* Hf3TaNb2C6 [C2/m], (010) surface, 14.4 Å film: r2SCAN meta-GGA mean distance to the nearest neighbour 2.199 Å, distance between the film's outermost nuclei 12.76 Å, shortest distance between two atoms 2.100 Å
* BiBO3 [P21/c], (100) face, 12.4 Å thick film: HSE06 hybrid DFT mean distance to the nearest neighbour 1.524 Å, distance between the film's outermost nuclei 10.44 Å, shortest distance between two atoms 1.357 Å